Simulation summary

Task: estimate the r2SCAN + transition-state theory with r2SCAN vibrations result for Ni$_2$Si (Pnma) (0.2 at.% excess Si) (remark: this method missed its lab check on diffusion in compounds; a lower path may exist).
Answer: E$_a$ of the net-transport (non-tracer) diffusivity of Ni along b at 300 °C 1.00 eV, log₁₀(D$_b$ / cm² s⁻¹) for net Ni transport at 100 °C (non-tracer) -17.9, log₁₀(D$_b$ / cm² s⁻¹) for net Ni transport at 300 °C (non-tracer) -13.0, log₁₀(D$_b$ / cm² s⁻¹) for net Ni transport at 400 °C (non-tracer) -11.7, pre-exponential factor of the net-transport (non-tracer) diffusion coefficient of Ni along the b axis 6e-05 cm²/s and activation volume ΔV* of the net-transport diffusion coefficient of Ni along b (not the tracer coefficient) 0.38 atomic volumes

Q: What does RPBE + transition-state theory with r2SCAN vibrations give for NiAl$_3$ (Pnma) (stoichiometric crystal) (remark: the same calculation in r2SCAN missed its lab check on diffusion in compounds; leaves out a mechanism that could be faster; a lower path may exist)?
A: The E$_a$ of the net-transport (non-tracer) diffusivity of Ni along a at 300 °C is 2.33 eV, the base-10 logarithm of the net-transport diffusion coefficient of nickel along [100], as distinct from its tracer value, in cm²/s at 100 °C is -31.9, the base-10 logarithm of the net-transport diffusion coefficient of nickel along [100], as distinct from its tracer value, in cm²/s at 300 °C is -20.9 and the base-10 logarithm of the net-transport diffusion coefficient of nickel along [100], as distinct from its tracer value, in cm²/s at 400 °C is -17.9.

Q: What does PBEsol + transition-state theory with r2SCAN vibrations give for NiSi (Pnma) (0.2 at.% excess Ni) (remark: the same calculation in r2SCAN missed its lab check on diffusion in compounds; a lower path may exist)?
A: The E$_a$ of the net-transport (non-tracer) diffusivity of Ni along b at 300 °C is 1.47 eV, the log₁₀(D$_b$ / cm² s⁻¹) for net Ni transport at 100 °C (non-tracer) is -26.3, the log₁₀(D$_b$ / cm² s⁻¹) for net Ni transport at 300 °C (non-tracer) is -19.3 and the log₁₀(D$_b$ / cm² s⁻¹) for net Ni transport at 400 °C (non-tracer) is -17.4.

Q: What does RPBE + transition-state theory with r2SCAN vibrations give for Al$_3$Ni$_2$ (P$\bar{3}$m1) (0.2 at.% excess Al) (remark: the same calculation in r2SCAN missed its lab check on diffusion in compounds; leaves out a mechanism that could be faster; a lower path may exist)?
A: The local Arrhenius slope −k$_B$ ∂ln D/∂(1/T) at 300 °C for net-transport, non-tracer D of Ni within the basal plane is 2.25 eV, the log10[D_Ni (cm² s⁻¹)] for net mass transport, not tracer diffusion, at 100 °C, ⊥ c is -34.8, the log10[D_Ni (cm² s⁻¹)] for net mass transport, not tracer diffusion, at 300 °C, ⊥ c is -24.3 and the log10[D_Ni (cm² s⁻¹)] for net mass transport, not tracer diffusion, at 400 °C, ⊥ c is -21.3.

Q: What does r2SCAN + transition-state theory with r2SCAN vibrations give for Ni$_3$Si (Pm$\bar{3}$m) (0.2 at.% excess Ni) (remark: this method missed its lab check on diffusion in compounds; uses lower magnetic states in which it wasn't relaxed)?
A: The Arrhenius activation energy of the Ni net-transport diffusion coefficient (not the tracer one) at 300 °C is 2.83 eV, the log10 of the mass-transport (non-tracer) diffusion coefficient of Ni in cm²/s at 100 °C is -38.0, the log10 of the mass-transport (non-tracer) diffusion coefficient of Ni in cm²/s at 300 °C is -24.7, the log10 of the mass-transport (non-tracer) diffusion coefficient of Ni in cm²/s at 400 °C is -21.0, the pre-exponential factor of the net-transport (not tracer) diffusion coefficient of Ni is 2 cm²/s and the activation volume for net-transport (non-tracer) diffusion of Ni is 0.93 atomic volumes.